Simulation summary

CN adsorbed on Pt(111) (supercell area of 1.29 nm²) was studied in rev-vdW-DF2, where its work function (10.9 per nm²) equals 9.68 eV, its mean Bader charge per adsorbate (10.9 per nm²) equals -0.19 e, its work function (14.8 per nm²) equals 9.69 eV and its mean Bader charge per adsorbate (14.8 per nm²) equals -0.11 e.